Simulation summary

Compound	Symmetry	Case	Theory	Result	expt.
tetragonal MgF$_{2}$	-	at 2.5 GPa	HSE06@PBE	calculated smallest direct gap 9.603 eV	MgF2 (P42/mnm) at ambient pressure: optical gap = 11.8 eV (single crystal)
monoclinic ordered SnSe$_{0.75}$Te$_{0.25}$	Pm, monoclinic	-	LDA	hole effective mass (harmonic mean over directions) 0.313 m_0	-
hexagonal VNbN$_{2}$	P-6m2, hexagonal	-	PBEsol	average volume per atom 9.6 Å3/atom	-
Hf3TiSe8	-	sheet, +0.5% uniaxial strain in its plane, at right angles to a shortest lattice vector	PBE	ionisation energy 5.47 eV	-
InSbTeSe	Ima2	-	r²SCAN	D$_{calc}$ 5.785 g/cm3; average nearest-neighbour interatomic distance 2.886 Å; unit-cell parameter a 7.597 Å; lattice parameter b 7.675 Å; unit cell dimension c 8.727 Å; average nearest-neighbor distance at the 4-coordinate Sb site 2.936 Å	-
monoclinic HgCoV$_{3}$O$_{10}$	C2/m, monoclinic	-	PBE+U	magnetic moment per atom 0.27 μ_B/atom	-
rock-salt InSb	-	+1% biaxial strain in the (001) plane	PBEsol	lowest zone-center optical phonon frequency (negative if imaginary) 95.88 cm-1	-
delafossite PdCoO2	R-3m	+2% biaxial strain in the (0001) plane	LDA	out-of-plane strain ε$_{⊥}$ for the (0001) orientation -1.120 %	-
SrCaCd4Bi4	P2/m	+3% biaxial strain in the (001) plane	r²SCAN	calculated bandgap 0.00 eV	-
wurtzite CdSe	P63mc	-	PBE	calculated smallest direct gap 0.529 eV	band gap = 1.74 eV (α, 298 K)
cubic HgBi$_{3}$	Pm-3m, cubic	-	PBE+SOC	near-Fermi-level density of states (DOS, window half-width ≈ 0.2 eV) 0.814 states/eV per atom	-
antifluorite K$_{2}$ReCl$_{6}$	Fm-3m, cubic	-	r²SCAN	hole effective mass (harmonic mean over directions) 1.818 m_0; maximum local spin moment 2.472 Bohr magnetons	ordered moment = 2.6 μB (for Re, neutron diffraction)